interstitial H near the interface of Al2O3 on As-terminated In0.5Ga0.5As(001), As-terminated lower (001) surface of In0.5Ga0.5As adjoining Al2O3 (interface 2), 1.6 Å into In0.5Ga0.5As, attached to 1 As when the charge is +1 and 1 As when it is -1 by HSE06 hybrid DFT (remark: one site in one model; a metastable level; its depth differs with its charge; this method missed its lab check) => transition level above valence band of In0.5Ga0.5As (0/-1) 0.49 eV, transition level below conduction band of In0.5Ga0.5As (0/-1) 0.02 eV, transition level above valence band of amorphous Al2O3 (0/-1) 4.07 eV, transition level below conduction band of amorphous Al2O3 (0/-1) 1.36 eV